First-principles data

r²SCAN run on cubic PtGeTe (P213), at 300 kelvin finished: frequency ω at which the normalized cumulative κL of 100 nm grains reaches 50% = 68 cm^-1, frequency ω at which the normalized cumulative κL of 100 nm grains reaches 90% = 118 cm^-1
r²SCAN run on Y2MoO6 (I41/acd), at 300 K finished: frequency ω at which the normalized cumulative κL of 100 nm grains reaches 50% = 171 cm^-1, frequency ω at which the normalized cumulative κL of 100 nm grains reaches 90% = 505 cm^-1
r2SCAN+rVV10 run on monoclinic AsP3 (Cm), at 300 kelvin finished: frequency ω at which the normalized cumulative κL of 100 nm grains reaches 50% = 100 cm^-1, frequency ω at which the normalized cumulative κL of 100 nm grains reaches 90% = 178 cm^-1
r2SCAN+U run on tetragonal Mn2FeF6 (P42/mnm), at 300 kelvin finished: frequency ω at which the normalized cumulative κL of 100 nm grains reaches 50% = 88 cm^-1, frequency ω at which the normalized cumulative κL of 100 nm grains reaches 90% = 199 cm^-1
r²SCAN run on wurtzite-derived manganese germanium nitride, at 600 kelvin finished: frequency ω at which the normalized cumulative κL of 100 nm grains reaches 50% = 96 cm^-1, frequency ω at which the normalized cumulative κL of 100 nm grains reaches 90% = 219 cm^-1
r²SCAN run on orthorhombic ordered Ba0.5Sr1.5Sn (Pmc21), at 300 kelvin finished: frequency ω at which the normalized cumulative κL of 100 nm grains reaches 50% = 36 cm^-1, frequency ω at which the normalized cumulative κL of 100 nm grains reaches 90% = 87 cm^-1
r2SCAN+U run on orthorhombic MnSe2O5 (Pbcn), at 300 kelvin finished: frequency ω at which the normalized cumulative κL of 100 nm grains reaches 50% = 51 cm^-1, frequency ω at which the normalized cumulative κL of 100 nm grains reaches 90% = 183 cm^-1
r²SCAN run on monoclinic ordered CaSe0.25S0.75 (P2/c), at 600 kelvin finished: frequency ω at which the normalized cumulative κL of 100 nm grains reaches 50% = 86 cm^-1, frequency ω at which the normalized cumulative κL of 100 nm grains reaches 90% = 187 cm^-1
r²SCAN run on rhombohedral erbium aluminium borate (ErAl3(BO3)4) (R32), at 300 kelvin finished: frequency ω at which the normalized cumulative κL of 100 nm grains reaches 50% = 142 cm^-1, frequency ω at which the normalized cumulative κL of 100 nm grains reaches 90% = 334 cm^-1
r2SCAN+rVV10 run on orthorhombic BiIn2Se4 (Imma), at 300 kelvin finished: frequency ω at which the normalized cumulative κL of 100 nm grains reaches 50% = 27 cm^-1, frequency ω at which the normalized cumulative κL of 100 nm grains reaches 90% = 106 cm^-1
r2SCAN+U run on rhombohedral MgCoFe4O8 (R3m), at 300 kelvin finished: frequency ω at which the normalized cumulative κL of 100 nm grains reaches 50% = 103 cm^-1, frequency ω at which the normalized cumulative κL of 100 nm grains reaches 90% = 251 cm^-1
r²SCAN run on tetragonal HfTi2Pd4Sb4 (I-42m), at 300 kelvin finished: frequency ω at which the normalized cumulative κL of 100 nm grains reaches 50% = 54 cm^-1, frequency ω at which the normalized cumulative κL of 100 nm grains reaches 90% = 115 cm^-1
r2SCAN+rVV10 run on monoclinic AgMnInTe3 (Cm), at 300 kelvin finished: frequency ω at which the normalized cumulative κL of 100 nm grains reaches 50% = 32 cm^-1, frequency ω at which the normalized cumulative κL of 100 nm grains reaches 90% = 76 cm^-1
r2SCAN+rVV10 run on monoclinic Ba3Sr2CaTe6 (C2/m), at 300 kelvin finished: frequency ω at which the normalized cumulative κL of 100 nm grains reaches 50% = 52 cm^-1, frequency ω at which the normalized cumulative κL of 100 nm grains reaches 90% = 90 cm^-1
r2SCAN+rVV10 run on rhombohedral Ca3Bi2Te6 (R-3m), at 300 kelvin finished: frequency ω at which the normalized cumulative κL of 100 nm grains reaches 50% = 42 cm^-1, frequency ω at which the normalized cumulative κL of 100 nm grains reaches 90% = 89 cm^-1
r2SCAN+rVV10 run on monoclinic CaLaAgTe3 (P21/m), at 300 kelvin finished: frequency ω at which the normalized cumulative κL of 100 nm grains reaches 50% = 45 cm^-1, frequency ω at which the normalized cumulative κL of 100 nm grains reaches 90% = 107 cm^-1
r2SCAN+U run on triclinic PdCrF6 (P-1), at 600 kelvin finished: frequency ω at which the normalized cumulative κL of 100 nm grains reaches 50% = 80 cm^-1, frequency ω at which the normalized cumulative κL of 100 nm grains reaches 90% = 205 cm^-1
r2SCAN+U run on orthorhombic Cs4Ni3F10 (Cmce), at 300 kelvin finished: frequency ω at which the normalized cumulative κL of 100 nm grains reaches 50% = 37 cm^-1, frequency ω at which the normalized cumulative κL of 100 nm grains reaches 90% = 209 cm^-1
r²SCAN run on trigonal Ag2InAlO4 (P-3m1), at 300 kelvin finished: frequency ω at which the normalized cumulative κL of 100 nm grains reaches 50% = 120 cm^-1, frequency ω at which the normalized cumulative κL of 100 nm grains reaches 90% = 255 cm^-1
r²SCAN run on monoclinic Sr2Ga2SiO7 (P21), at 600 kelvin finished: frequency ω at which the normalized cumulative κL of 100 nm grains reaches 50% = 51 cm^-1, frequency ω at which the normalized cumulative κL of 100 nm grains reaches 90% = 217 cm^-1
r2SCAN+U run on orthorhombic NiFeGaO4 (Imma), at 600 kelvin finished: frequency ω at which the normalized cumulative κL of 100 nm grains reaches 50% = 102 cm^-1, frequency ω at which the normalized cumulative κL of 100 nm grains reaches 90% = 274 cm^-1
r2SCAN+rVV10 run on orthorhombic ordered CaSe0.8S0.2 (Immm), at 300 kelvin finished: frequency ω at which the normalized cumulative κL of 100 nm grains reaches 50% = 95 cm^-1, frequency ω at which the normalized cumulative κL of 100 nm grains reaches 90% = 156 cm^-1
r²SCAN run on cubic Ca2OsH6 (Fm-3m), at 300 kelvin finished: frequency ω at which the normalized cumulative κL of 100 nm grains reaches 50% = 100 cm^-1, frequency ω at which the normalized cumulative κL of 100 nm grains reaches 90% = 188 cm^-1
r²SCAN run on stillwellite-type PrGeBO5 (P31), at 600 kelvin finished: frequency ω at which the normalized cumulative κL of 100 nm grains reaches 50% = 67 cm^-1, frequency ω at which the normalized cumulative κL of 100 nm grains reaches 90% = 607 cm^-1